AlLiRb2F6 in R-3m
functional: BSE on r2SCAN
linear dichroism at the Li 1s absorption edge: 5.5 Mb
energy of the first Li K-edge peak below the conduction band minimum (BSE): 1.3 eV

LiBe2H3I2 in P321
functional: BSE on r2SCAN
linear dichroism at the Li 1s absorption edge: 11.710 Mb
energy of the first Li K-edge peak below the conduction band minimum (BSE): 0.8 eV

LiTlHPO3 in C2
functional: BSE on r2SCAN
linear dichroism at the Li 1s absorption edge: 6.57 Mb
energy of the first Li K-edge peak below the conduction band minimum (BSE): 0.7 eV

lithium borohydride in I-4
functional: BSE on r2SCAN
linear dichroism at the Li 1s absorption edge: 7.6 Mb
energy of the first Li K-edge peak below the conduction band minimum (BSE): 2.1 eV

colquiriite lithium calcium aluminum fluoride
functional: BSE on r2SCAN
linear dichroism at the Li 1s absorption edge: 4.2 Mb
energy of the first Li K-edge peak below the conduction band minimum (BSE): 0.9 eV